Formula  Symmetry  expt.  Functional  Energy of formation [eV/atom]
silver gallium diselenide  P-4m2  AgGaSe2 (I-42d): formation enthalpy = -239.4 kJ/mol (298 K, EMF)  HSE06  -0.55
ZrNbNiSi3  Amm2  -  r²SCAN  -0.49
KLiMgO2  C2/m  -  MACE-MPA-0 (machine-learned potential)  -2.05
RbLaO2  P63/mmc  -  MACE-MPA-0 (machine-learned potential)  -2.75